DFT results

[r2SCAN] Ca4PtGa3 (Pmm2, No. 25): atomic volume = 25.4 Å3/atom
[r2SCAN] CrIrAl5 (P4/mmm): interband ε2 at 0.5 eV = 33, interband ε2 at 0.75 eV = 35, interband ε2 at 1 eV = 26, interband ε2 at 1.25 eV = 23, interband ε2 at 1.5 eV = 24, interband ε2 at 2 eV = 20
[r2SCAN] Sc3WB7 (Cmcm, No. 63): interband ε2 at 3 eV = 14, interband ε2 at 5 eV = 8.5
[r²SCAN+rVV10] C13H22O5 (P-1): ΔE(VB1–VB2) = 0.19 eV
[r²SCAN+rVV10] Ba2AlBiSb (Pmmn, No. 59): plasma energy = 2.70 eV, root-mean-square Fermi velocity = 5.87 ×10⁵ m/s, bulk resistivity × electron mean free path = 44.4 ×10⁻¹⁶ Ω m², smallest principal plasma frequency = 0.82 eV, Drude plasma energy (maximum over directions) = 4.18 eV, best-axis ρλ = 20.5 ×10⁻¹⁶ Ω m²
[r2SCAN] NbVNi6 (Pmm2): average Bader volume per Nb atom = 12.1 Å3, average Bader volume per V atom = 9.3 Å3, average Bader volume per Ni atom = 11.7 Å3
[r²SCAN+SOC] TaCoNi4 (F-43m, No. 216): orbital moment μL of Ta for spins parallel to the a axis = -0.009 μB, orbital moment μL of Co for spins parallel to the a axis = 0.077 μB, orbital moment μL of Ni for spins parallel to the a axis = 0.009 μB
[r2SCAN] Pd13Bi3 (Amm2, No. 38): density of states at the Fermi energy = 0.41 per eV per atom
[r2SCAN] Ca12Ni6In (Im-3): number of interstitial electrons per formula unit = 0.76
[r2SCAN] ScZrAl2 (Pmmm, No. 47): density of states at the Fermi energy = 0.66 per eV per atom
[r2SCAN] Y3Rh (Pnma): main component Vzz of the EFG tensor at Rh = 10.2 ×10²¹ V/m², ηQ(Rh) = 0.49
[r²SCAN+rVV10] Pb3TcO6 (Cmc21): maximum local spin magnetic moment μ_spin within a sphere = 0.40 μB, energy of the lowest competing magnetic order relative to the lowest altermagnetic order = -3.6 meV per magnetic atom